Calculated properties

A sheet of PbS (on the lattice of PbSe) was studied in DFT (LDA), where its wavenumber of the lowest-lying optical phonon at the Brillouin zone centre (negative if imaginary) equals -47.18 cm⁻¹.